Computed values

Compound; Space group; Case; Functional; Remark; Spin population summed over all Hf atoms [electrons]; Spin population summed over all O atoms [electrons]; Spin population summed over all Si atoms [electrons]
o-hafnium(IV) oxide; Pca2₁; oxygen–silicon complex (Oᵢ–Si_Hf), +1 charge state, S = 1/2, symmetry close to C1; PBEsol on HSE06 geometries; the electron may be partly the host's own; 0.01; 0.99; 0.00